Calculated properties

ωB97M-V/SMD//B3LYP-D4 with no outer waters predicts that the aqueous conversion of [Zn(C5H7O2)(H2O)4]⁺ (octahedral, singlet, ligand bound by 2 carbonyl O) to [Zn(C5H7O2)(H2O)3]⁺ (trigonal bipyramidal, singlet, ligand bound by 2 carbonyl O) (balanced by liquid water; ligand, in any protonation state: acetylacetonate) (remark: not checked against measurements) has a change in standard Gibbs free energy at 25 °C of 5.1 kJ/mol.
r2SCAN-D4/SMD//B3LYP-D4 gives the aqueous cleavage of the Ge-H bond of GeH(SiH3)(OH)-H (a cluster model of SiGe) by HF (3 further explicit waters, etchant at 1 mol/L, associative path) (remark: this method missed its lab check; the change with temperature is unreliable; ωB97M-V's barriers for Ge and SiGe are far above those from measured etch rates) a log10 of the Eyring rate constant per bond (s⁻¹) at 80 °C and 1 M etchant of -4.2.
rev-vdW-DF2//r2SCAN+rVV10 gives the reaction C5H9O2* + H* → tBuCOOH at a full inhibitor layer of pivalic acid (bound by tBuCOOH + OH* → C5H9O2* + H2O; 2.8 per nm²) on amorphous SiO2 film surface with an areal OH density of 4.1/nm² (lateral cell area: 1.45 nm²) (remark: r2SCAN+rVV10 missed its lab check on layers' densities and losses; one patch of a glass that a learned potential made; the slab has a lower form) a reaction energy ΔE, products in the adsorbed state of 0.98 eV, a reaction energy after desorption of the gaseous product of 1.73 eV and a product desorption energy of 0.75 eV.
r2SCAN+rVV10 gives ZB AlN containing 25% calcium and 25% titanium (cation basis) (stress-free, Al24Ca12Ti12N48 SQS supercell, one configuration) (remark: not checked against measurements) an energy relative to the wurtzite phase of 154.6 meV per formula unit.
optB88-vdW//r2SCAN+rVV10 predicts that the reaction thiophene → C4H4S* (with its ring open) on bare (111) face of copper (lateral cell area: 0.88 nm²) (remark: not checked against measurements) has a reaction energy from the separated reactants to the adsorbed products of -0.25 eV.
r2SCAN+rVV10 gives W(CO)6(ads) on bare monoclinic-phase HfO2(-111) (molecular adsorption, coverage 0.76 nm⁻²) (remark: not checked against measurements) an adsorption energy (negative if bound) of -1.52 eV.
r²SCAN predicts that a Zn atom (bonded to 4 O; 3.98 Å from the defect) at an O vacancy holding two H (charge +2; as one H on metal and a hydroxyl; the missing O was bonded to 3 In and 1 Ga; nearest metals Ga at 1.8 Å, In at 2.3 Å, In at 2.5 Å, In at 2.5 Å and Ga at 3.6 Å) in In-Ga-Zn oxide (amorphous, 2:1:2 metal atomic ratio) (remark: such values missed their lab check; a learned potential made the glass) has a ⁶⁷Zn quadrupole coupling constant (C_Q) of 22.6 MHz and an asymmetry ηQ of the quadrupole coupling tensor of 0.71.
r²SCAN predicts that an O atom (bonded to 1 In and 2 Ga; 2.94 Å from the defect) at an O vacancy holding one H (charge -1; as H on metal; the missing O was bonded to 2 In, 1 Ga and 1 Zn; nearest metals Zn at 1.8 Å, In at 1.8 Å, Ga at 1.9 Å, In at 2.7 Å and Ga at 3.3 Å) in amorphous InGaZnO4 generated with a cooling rate of 270 K/ps (remark: not checked against measurements; a learned potential made the glass; it may ionize in a larger cell; metals trap two of the electrons, and in HSE06 such forms are almost never as stable as charge +1; includes a lasting rearrangement of the glass; without the cell's charged background, about 0.2 eV higher per unit of positive charge; with the core hole its sign may differ) has an O 1s XPS binding energy shift (initial-state approximation) referenced to the mean of all O sites in the defect-free film of 0.49 eV and an initial-state O 1s core-level binding energy shift relative to the same atom in the defect-free structure of -0.06 eV.